| Crystal | Case | Functional | Remark | ΔE_ads relative to the clean surface (positive = weaker adsorption) [eV] |
|---|---|---|---|---|
| CH2CH adsorbed on Ir(111) with a precoverage of 3.9 CH3C nm⁻² | in-plane cell area 1.03 nm² | rev-vdW-DF2 | this method missed its lab check on clean surfaces; an adsorbed state may be short-lived | 0.24 |
| NH2 adsorbed on a (0001) ruthenium surface already carrying 1.9 acetylacetonate groups per square nanometer | 1.59 nm² cell, acac: acetylacetonate | optB88-vdW//rev-vdW-DF2 | the same calculation in rev-vdW-DF2 missed its lab check on clean surfaces; the clean surface's cell may differ in width | -0.01 |
| Mo(C6H6) adsorbed on Mo(110) precovered with 10.7 O per nm² | 1.12 nm² cell | r2SCAN+rVV10//rev-vdW-DF2 | the same calculation in rev-vdW-DF2 missed its lab check on clean surfaces; the layer has a lower arrangement that the search missed; it binds differently on the clean surface | 0.74 |
| Al(C2H5)3 adsorbed on Al-terminated θ-CuAl2(001) precovered with 1.1 acac per nm² | 1.83 nm² cell, acac: acetylacetonate | r2SCAN+rVV10//rev-vdW-DF2 | the same calculation in rev-vdW-DF2 missed its lab check on clean surfaces; the surface itself rearranges; it may split as it lands; the clean surface's cell may differ in width | -0.24 |
| MoO2Cl2 adsorbed on Si-terminated tetragonal MoSi2(112) precovered with 8.1 Cl per nm² | 1.24 nm² cell | r2SCAN+rVV10//rev-vdW-DF2 | the same calculation in rev-vdW-DF2 missed its lab check on clean surfaces; the surface itself rearranges; the layer rearranges into a higher form than its reference, and a lower one may exist; it may split as it lands; an adsorbed state may be short-lived; the layer has a lower arrangement that the search missed; may include a further rebuilding of the surface | 1.85 |
| TaBr5 adsorbate on Al-terminated Al3Ta(110) bearing 7.2 Br atoms nm⁻² | in-plane cell area 1.4 nm² | rev-vdW-DF2 | this method missed its lab check on clean surfaces; the surface itself rearranges; may include a further rebuilding of the surface; it binds differently on the clean surface | 1.89 |
| Pt(MeCp)(CH3)3 adsorbed on Si-terminated PtSi(011) (axes b < a < c) precovered with 3.8 N(CH3)2 per nm² | in-plane cell area 1.58 nm² | optB88-vdW//rev-vdW-DF2 | the same calculation in rev-vdW-DF2 missed its lab check on clean surfaces; it binds differently on the clean surface | 0.40 |
| Si-precovered Rh(111) slab (15.9 Si atoms/nm²) with adsorbed Rh(acac)2 | 1.57 nm² cell, acac: acetylacetonate | r2SCAN+rVV10//rev-vdW-DF2 | the same calculation in rev-vdW-DF2 missed its lab check on clean surfaces; the slab's lower magnetic state isn't used; it binds differently on the clean surface | -0.98 |